DFT results

Calculations on SrRa2I6 (Immm) with r2SCAN, of the electrons alone yield a double refraction of 0.004 and a refractive index of 1.879.
Calculations on CuKSe (P63/mmc) with r2SCAN, of the electrons alone, at long wavelengths yield a double refraction of 0.851 and a refractive index of 2.539.
With r2SCAN, of the electrons alone, at long wavelengths, we obtain for KBe2F5 (P321) a double refraction of 0.010 and a refractive index of 1.359.
Calculations on clinopyroxene zinc metasilicate with r2SCAN, of the electrons alone, at long wavelengths yield a double refraction of 0.049 and a refractive index of 1.755. When ZnSiO3 (amorphous) is measured, the refractive index is 1.65 (at 589 nm).
Calculations on thallous fluoride (P4/nmm) with r2SCAN, of the electrons alone, at long wavelengths yield a double refraction of 0.037 and a refractive index of 2.113. In the lab, TlF (Pbcm) shows a refractive index of 2.055 (at 589 nm).
With HSE06, of the electrons alone, at long wavelengths, we obtain for NbTiLuO6 (R3) a double refraction of 0.138 and a refractive index of 2.158.
Calculations on MgAlBO4 (Pnma) with HSE06, of the electrons alone, at long wavelengths yield a double refraction of 0.037 and a refractive index of 1.668. As measured, MgAlBO4 (Pnma) has a size of the birefringence of 0.038 (sinhalite, at 589 nm) and a refractive index of 1.685 (sinhalite, single crystal, at 589 nm, mean over directions).
Calculations on bismuth sulfide iodide (P3m1) with r2SCAN, of the electrons alone yield a double refraction of 0.738 and a refractive index of 2.891.
With r2SCAN, of the electrons alone, at long wavelengths, we obtain for spinel MgSc2Se4 (Fd-3m) a double refraction of 0.000 and a refractive index of 2.577.
Calculations on SnThTl2Te4 (P2/c) with r2SCAN, of the electrons alone, at long wavelengths yield a double refraction of 0.211 and a refractive index of 3.510.
With r2SCAN, of the electrons alone, we obtain for Rb2AgVSe4 (Fddd) a double refraction of 0.351 and a refractive index of 2.234.
With r2SCAN, of the electrons alone, we obtain for CuCs5I4 (P4/m) a double refraction of 0.056 and a refractive index of 1.907.
Calculations on SnZrTe4 (Cmc21) with r2SCAN, of the electrons alone, at long wavelengths yield a double refraction of 0.804 and a refractive index of 3.570.
With r2SCAN, of the electrons alone, at long wavelengths, we obtain for smirnite (Bi2O5Te) a double refraction of 0.067 and a refractive index of 2.259. In experiments on it, the refractive index is 2.35 (smirnite, at 589 nm, least principal value).
With r2SCAN, of the electrons alone, at long wavelengths, we obtain for SnPbTe2 (R-3m) a double refraction of 0.004 and a refractive index of 5.779.
Calculations on aphthitalite (tripotassium sodium disulfate) with HSE06, of the electrons alone, at long wavelengths yield a double refraction of 0.010 and a refractive index of 1.479. In experiments on it, the size of the birefringence is 0.006 (glaserite) and the refractive index is 1.491 (glaserite, at 589 nm, in the basal plane).
With r2SCAN, of the electrons alone, at long wavelengths, we obtain for MgIn2Se4 (Fd-3m) a double refraction of 0.000 and a refractive index of 2.612.
With HSE06, of the electrons alone, at long wavelengths, we obtain for BiLiCs2F6 (Fm-3m) a double refraction of 0.000 and a refractive index of 1.561.
Calculations on ScKS2 (R-3m) with r2SCAN, of the electrons alone, at long wavelengths yield a double refraction of 0.365 and a refractive index of 2.268.
With r2SCAN, of the electrons alone, at long wavelengths, we obtain for Na2PoTe (Cmcm) a double refraction of 0.965 and a refractive index of 2.620.
Calculations on Ag2KAs (P4/nmm) with r2SCAN, of the electrons alone, at long wavelengths yield a double refraction of 0.900.
Calculations on CsSbO3H2 (P21/m) with HSE06, of the electrons alone, at long wavelengths yield a double refraction of 0.079 and a refractive index of 1.646.
With r2SCAN, of the electrons alone, we obtain for TeSe (P3221) a double refraction of 0.789 and a refractive index of 3.950. Measurements on TeSe (phase not stated) find a refractive index of 2.8 (film, at 550 nm).
Calculations on cubic double perovskite BiNaCs2F6 with HSE06, of the electrons alone, at long wavelengths yield a double refraction of 0.000 and a refractive index of 1.520.
Calculations on CsSbS2 (C2/c) with r2SCAN, of the electrons alone, at long wavelengths yield a double refraction of 0.714 and a refractive index of 2.124.
With r2SCAN, of the electrons alone, at long wavelengths, we obtain for LaPbNaCl6 (P3) a double refraction of 0.055 and a refractive index of 1.972.
Calculations on Ag2ThAs2 (R-3m) with HSE06, of the electrons alone, at long wavelengths yield a double refraction of 0.519 and a refractive index of 4.010.
With r2SCAN, of the electrons alone, we obtain for SrRa2Br6 (Immm) a double refraction of 0.004 and a refractive index of 1.753.
Calculations on WAlBiO6 (P312) with HSE06, of the electrons alone, at long wavelengths yield a double refraction of 0.090 and a refractive index of 2.260.
Calculations on alpha-tellurium(IV) oxide (P41212) with r2SCAN, of the electrons alone, at long wavelengths yield a double refraction of 0.149 and a refractive index of 2.280. Measurements on it find a size of the birefringence of 0.16 (paratellurite, single crystal, at 589 nm) and a refractive index of 2.35.
Calculations on ScKSe2 (R-3m) with r2SCAN, of the electrons alone yield a double refraction of 0.443 and a refractive index of 2.412.
Calculations on CrP2H (R-3m) with r2SCAN, of the electrons alone, at long wavelengths yield a double refraction of 2.221 and a refractive index of 4.308.